Task: estimate the LAK result for PtNiAl3 (P3m1).
Answer: DOS near EF (about ±0.4 eV) 0.213 states/eV per atom